With r²SCAN+U, we obtain for tetragonal Fe2Bi2Sr3O9 (space group I4/mmm, #139) a ρ_calc of 6.62 g/cm3, an E_compound − E_competing phases of 107 meV atom⁻¹ and a Fermi-level density of states of 0.16 per eV per atom.
With r²SCAN, we obtain for monoclinic VCr2O5 (space group Cc, #9) a volume per atom of 9.9 Å3/atom.